Computed values

r2SCAN meta-GGA predicts that K3NaPb2O6 in #12 has a density-of-states mass of conduction electrons of 0.41 m₀, a NC (300 K) of 6.5e+18 cm^-3, an energy separation to the next conduction band of 2.38 eV, a hole mass of 7.3 m₀, a mh* (DOS) of 22 m₀ and an effective DOS Nv (T = 300 K) of 2.7e+21 cm^-3.

r2SCAN meta-GGA predicts that LiRh3Si2 in #164 has an unscreened intraband plasma energy of 4.81 eV, a position of the lowest plasmon resonance of 21.40 eV, a percentage of solar radiation absorbed by an opaque slab of 49 %, a T_vis of a 10 nm film of 30 %, a width of the hyperbolic region of 0.00 eV and a mean imaginary part of the interband dielectric function from 800 to 2500 nm of 20.

r2SCAN meta-GGA gives Ta2Mo in #123 a Ta 5d orbital occupancy per atom of 3.9, a centroid of the occupied Ta 5d PDOS (EF = 0) of -1.91 eV, a Mo 4d orbital occupancy per atom of 5.3 and a centroid of the occupied Mo 4d PDOS (EF = 0) of -1.96 eV.

r2SCAN+rVV10 predicts that KNa2Tl3I6 in #12 has a K 3p orbital occupancy per atom of 6.0, a normalized first moment of the occupied K 3p projected density of states about the VBM of -13.07 eV, a Tl 6s orbital occupancy per atom of 2.0, a normalized first moment of the occupied Tl 6s projected density of states about the VBM of -4.06 eV, a Tl 6p orbital occupancy per atom of 0.9 and an I 5p orbital occupancy per atom of 5.5.